{"formula": "Rh4Zr3Te4", "sg": "P-43m", "case": "(110) surface", "xc": "DFT (r2SCAN)", "remark": "on (110), with the saddle 0.61 eV below the gas", "DFT-r2SCAN reaction barrier for H2 dissociation starting from the free molecule and clean surface [eV]": 0}
{"formula": "Ag3CrF6", "sg": "#14", "case": "(011) facet", "xc": "DFT (r2SCAN)", "remark": "on (011), next to Ag and F", "DFT-r2SCAN reaction barrier for H2 dissociation starting from the free molecule and clean surface [eV]": 0.05, "activation barrier Ea for H2(ads) dissociation calculated with the r2SCAN functional [eV]": 0.47, "r2SCAN transition-state energy for H2 dissociation [eV]": 0.05, "r²SCAN co-adsorption energy of adjacent H2 fragments [eV]": -0.06}
{"formula": "ScHf6TaGe16", "sg": "P1", "case": "(1-10) surface", "xc": "DFT (r2SCAN)", "remark": "on the HfTaGe6 side of (1−10), with the saddle 0.21 eV below the gas", "DFT-r2SCAN reaction barrier for H2 dissociation starting from the free molecule and clean surface [eV]": 0}
{"formula": "Sr5LaV2O7N3", "sg": "P21", "case": "(101) surface", "xc": "the study of a molecule's splitting in DFT (r2SCAN, on a path from the gas that only a learned potential relaxed)", "remark": "on (101)", "DFT-r2SCAN reaction barrier for H2 dissociation starting from the free molecule and clean surface [eV]": 0}
{"formula": "Y6SiTe7", "sg": "#2", "case": "(120) facet", "xc": "DFT (r2SCAN)", "remark": "on (120), next to Si and Y", "DFT-r2SCAN reaction barrier for H2 dissociation starting from the free molecule and clean surface [eV]": 0.59, "activation barrier Ea for H2(ads) dissociation calculated with the r2SCAN functional [eV]": 0.78, "r2SCAN transition-state energy for H2 dissociation [eV]": 0.59, "r²SCAN co-adsorption energy of adjacent H2 fragments [eV]": 0.54}
{"formula": "NiZnAs", "sg": "#216", "case": "(210) facet", "xc": "DFT (r2SCAN)", "remark": "on (210), nearest to Ni", "DFT-r2SCAN reaction barrier for H2 dissociation starting from the free molecule and clean surface [eV]": 0.03}
{"formula": "Zr2NiSi4SbTe", "sg": "#65", "case": "(010) facet", "xc": "DFT (r2SCAN)", "remark": "on (010), next to Sb and Zr", "DFT-r2SCAN reaction barrier for H2 dissociation starting from the free molecule and clean surface [eV]": 1.52, "r2SCAN transition-state energy for H2 dissociation [eV]": 1.52, "r²SCAN co-adsorption energy of adjacent H2 fragments [eV]": 1.14}
{"formula": "Sc2Zr2Tl4C3", "sg": "P-3m1", "case": "(0001) surface", "xc": "DFT (r2SCAN)", "remark": "on (0001), next to Tl", "DFT-r2SCAN reaction barrier for H2 dissociation starting from the free molecule and clean surface [eV]": 1.58, "r2SCAN transition-state energy for H2 dissociation [eV]": 1.58, "r²SCAN co-adsorption energy of adjacent H2 fragments [eV]": 1.03}
{"formula": "CuAlSn2As4", "sg": "I-42m", "case": "(112) surface", "xc": "DFT (r2SCAN)", "remark": "on the As side of (112), nearest to As", "DFT-r2SCAN reaction barrier for H2 dissociation starting from the free molecule and clean surface [eV]": 0.33, "r2SCAN transition-state energy for H2 dissociation [eV]": 0.33}
{"formula": "ScC", "sg": "Pnma", "case": "(210) surface", "xc": "the study of a molecule's splitting in DFT (r2SCAN, on a path from the gas that only a learned potential relaxed)", "remark": "on (210)", "DFT-r2SCAN reaction barrier for H2 dissociation starting from the free molecule and clean surface [eV]": 0}
{"formula": "Ba2NbO4", "sg": "I4/mmm", "case": "(001) surface", "xc": "DFT (r2SCAN)", "remark": "on (001), next to Ba and O", "DFT-r2SCAN reaction barrier for H2 dissociation starting from the free molecule and clean surface [eV]": 0.25, "r2SCAN transition-state energy for H2 dissociation [eV]": 0.25, "r²SCAN co-adsorption energy of adjacent H2 fragments [eV]": 0.20}
{"formula": "Ba2LaTaO6", "sg": "#14", "case": "(010) facet", "xc": "DFT (r2SCAN)", "remark": "on (010), with the saddle 0.05 eV below the gas", "DFT-r2SCAN reaction barrier for H2 dissociation starting from the free molecule and clean surface [eV]": 0}
{"formula": "TlCu6Pd25S14", "sg": "#6", "case": "(10-1) facet", "xc": "DFT (r2SCAN)", "remark": "on the TlCuPd4 side of (10−1), with the saddle 0.62 eV below the gas", "DFT-r2SCAN reaction barrier for H2 dissociation starting from the free molecule and clean surface [eV]": 0}
{"formula": "Mg3Pd20Si6", "sg": "#139", "case": "(001) facet", "xc": "DFT (r2SCAN)", "remark": "on the Pd side of (001), with the saddle 0.08 eV below the gas", "DFT-r2SCAN reaction barrier for H2 dissociation starting from the free molecule and clean surface [eV]": 0}
{"formula": "Ir3Zn2Al2", "sg": "#139", "case": "(001) facet", "xc": "DFT (r2SCAN)", "remark": "on (001), next to Ir and Zn", "DFT-r2SCAN reaction barrier for H2 dissociation starting from the free molecule and clean surface [eV]": 1.08, "r2SCAN transition-state energy for H2 dissociation [eV]": 1.08, "r²SCAN co-adsorption energy of adjacent H2 fragments [eV]": 0.19}
{"formula": "InRh12Sb10Se13", "sg": "P1", "case": "(101) surface", "xc": "DFT (r2SCAN)", "remark": "on the InSb2Se3 side of (101), with the saddle 0.64 eV below the gas", "DFT-r2SCAN reaction barrier for H2 dissociation starting from the free molecule and clean surface [eV]": 0}
{"formula": "La2MnO4", "sg": "P42/ncm", "case": "(100) surface", "xc": "DFT (r2SCAN)", "remark": "on (100), next to Mn and O", "DFT-r2SCAN reaction barrier for H2 dissociation starting from the free molecule and clean surface [eV]": 0.42}
{"formula": "delta-hafnium nitride", "case": "(100) facet", "xc": "DFT (r2SCAN)", "remark": "on (100), next to Hf", "DFT-r2SCAN reaction barrier for H2 dissociation starting from the free molecule and clean surface [eV]": 0.13, "activation barrier Ea for H2(ads) dissociation calculated with the r2SCAN functional [eV]": 0.27, "r2SCAN transition-state energy for H2 dissociation [eV]": 0.13, "r²SCAN co-adsorption energy of adjacent H2 fragments [eV]": -0.82}
{"formula": "π-tin selenide", "case": "(100) facet", "xc": "DFT (r2SCAN)", "remark": "on (100), next to Se and Sn", "DFT-r2SCAN reaction barrier for H2 dissociation starting from the free molecule and clean surface [eV]": 0.87, "r2SCAN transition-state energy for H2 dissociation [eV]": 0.87, "r²SCAN co-adsorption energy of adjacent H2 fragments [eV]": 0.43}
{"formula": "TaSiTe", "sg": "#129", "case": "(001) facet", "xc": "DFT (r2SCAN)", "remark": "on (001), next to Ta and Te", "DFT-r2SCAN reaction barrier for H2 dissociation starting from the free molecule and clean surface [eV]": 2.03, "r2SCAN transition-state energy for H2 dissociation [eV]": 2.03, "r²SCAN co-adsorption energy of adjacent H2 fragments [eV]": 1.52}
{"formula": "Li2PtSn", "sg": "#216", "case": "(111) facet", "xc": "DFT (r2SCAN)", "remark": "on the second side of (111), nearest to Pt", "DFT-r2SCAN reaction barrier for H2 dissociation starting from the free molecule and clean surface [eV]": 0.21, "r2SCAN transition-state energy for H2 dissociation [eV]": 0.21}
{"formula": "Zr5Pd5Cu2Au8", "sg": "#13", "case": "(010) facet", "xc": "DFT (r2SCAN)", "remark": "on (010), with the saddle 0.05 eV below the gas", "DFT-r2SCAN reaction barrier for H2 dissociation starting from the free molecule and clean surface [eV]": 0}
{"formula": "NiCu4Zn", "sg": "#65", "case": "(131) facet", "xc": "DFT (r2SCAN)", "remark": "on (131), with the saddle 0.42 eV below the gas", "DFT-r2SCAN reaction barrier for H2 dissociation starting from the free molecule and clean surface [eV]": 0}
{"formula": "Ti4PdZnGa10", "sg": "#123", "case": "(221) facet", "xc": "DFT (r2SCAN)", "remark": "on (221), with the saddle 0.01 eV below the gas", "DFT-r2SCAN reaction barrier for H2 dissociation starting from the free molecule and clean surface [eV]": 0}
{"formula": "CaTiN2", "sg": "#36", "case": "(010) facet", "xc": "DFT (r2SCAN)", "remark": "on (010), with the saddle 0.12 eV below the gas", "DFT-r2SCAN reaction barrier for H2 dissociation starting from the free molecule and clean surface [eV]": 0}
{"formula": "TaW7", "sg": "#229", "case": "(110) facet", "xc": "DFT (r2SCAN)", "remark": "on the W side of (110), with the saddle 0.44 eV below the gas", "DFT-r2SCAN reaction barrier for H2 dissociation starting from the free molecule and clean surface [eV]": 0}
{"formula": "SmNiAsO", "sg": "P4/nmm", "case": "(110) surface", "xc": "DFT (r2SCAN)", "remark": "on (110), nearest to Ni", "DFT-r2SCAN reaction barrier for H2 dissociation starting from the free molecule and clean surface [eV]": 0.41, "activation barrier Ea for H2(ads) dissociation calculated with the r2SCAN functional [eV]": 0.57, "r2SCAN transition-state energy for H2 dissociation [eV]": 0.41, "r²SCAN co-adsorption energy of adjacent H2 fragments [eV]": -0.40}
{"formula": "MgSc3Rh4Te4", "sg": "#215", "case": "(110) facet", "xc": "the study of a molecule's splitting in DFT (r2SCAN, on a path from the gas that only a learned potential relaxed)", "remark": "on the MgScRh2Te2 side of (110)", "DFT-r2SCAN reaction barrier for H2 dissociation starting from the free molecule and clean surface [eV]": 0}
{"formula": "RhPdZnIn", "sg": "#216", "case": "(110) facet", "xc": "the study of a molecule's splitting in DFT (r2SCAN, on a path from the gas that only a learned potential relaxed)", "remark": "on (110)", "DFT-r2SCAN reaction barrier for H2 dissociation starting from the free molecule and clean surface [eV]": 0}
{"formula": "Ca16Bi12Sc15TaS20", "sg": "#160", "case": "(01-18) facet", "xc": "DFT (r2SCAN)", "remark": "on the Ca7Bi4Sc5S10 side of (01−18), next to Bi and Sc", "DFT-r2SCAN reaction barrier for H2 dissociation starting from the free molecule and clean surface [eV]": 1.34, "activation barrier Ea for H2(ads) dissociation calculated with the r2SCAN functional [eV]": 1.76, "r2SCAN transition-state energy for H2 dissociation [eV]": 1.34}
{"formula": "Y3NbO7", "sg": "#20", "case": "(101) facet", "xc": "DFT (r2SCAN)", "remark": "on (101), next to Nb and O", "DFT-r2SCAN reaction barrier for H2 dissociation starting from the free molecule and clean surface [eV]": 0.86, "activation barrier Ea for H2(ads) dissociation calculated with the r2SCAN functional [eV]": 0.98, "r2SCAN transition-state energy for H2 dissociation [eV]": 0.86}
{"formula": "Ba2TaN3", "sg": "#15", "case": "(010) facet", "xc": "DFT (r2SCAN)", "remark": "on (010), with the saddle 0.07 eV below the gas", "DFT-r2SCAN reaction barrier for H2 dissociation starting from the free molecule and clean surface [eV]": 0}